Relaxed structures from a DFT study of a free-standing 0.66 nm thick (110) film of Os2Al3 (I4/mmm); 3 atomic layers

They can include metastable forms, forms that only their symmetry keeps from distorting, and reference structures, such as a clean host or a free molecule. Many lattices were held, and may come from another functional.

A film (9 Al and 6 Os atoms), relaxed in PBEsol:
15
Lattice="4.3928 0 0 2.1964 7.0801 0 0 0 19.4" pbc="T T F"
Al 4.393 2.795 7.361
Al 2.196 4.285 7.361
Al 0 0 7.584
Os 2.196 1.421 7.601
Os 4.393 5.659 7.601
Al 2.196 0 9.7
Os 4.393 1.589 9.7
Al 2.196 2.819 9.7
Al 4.393 4.261 9.7
Os 2.196 5.491 9.7
Al 0 0 11.816
Os 2.196 1.421 11.799
Os 4.393 5.659 11.799
Al 4.393 2.795 12.039
Al 2.196 4.285 12.039

A film (9 Al and 6 Os atoms), relaxed in r2SCAN:
15
Lattice="4.3928 0 0 2.1964 7.0801 0 0 0 19.4" pbc="T T F"
Al 4.393 2.806 7.381
Al 2.196 4.274 7.381
Al 0 0 7.603
Os 2.196 1.452 7.585
Os 4.393 5.628 7.585
Al 2.196 0 9.7
Os 4.393 1.588 9.7
Al 2.196 2.811 9.7
Al 4.393 4.27 9.7
Os 2.196 5.492 9.7
Al 0 0 11.797
Os 2.196 1.452 11.815
Os 4.393 5.628 11.815
Al 4.393 2.806 12.019
Al 2.196 4.274 12.019
